First-principles data

We ran HSE06 with spin-orbit coupling on Ba1 Hg1 Rb1 Sb1 [P4/nmm] (donors: 5, acceptors: 5, bias: 0.3) and found that its calculated minimum direct gap minus fundamental gap is 0.08 eV and its conduction-band density of states mass m_d* on the n-type side is 1.20 m_0.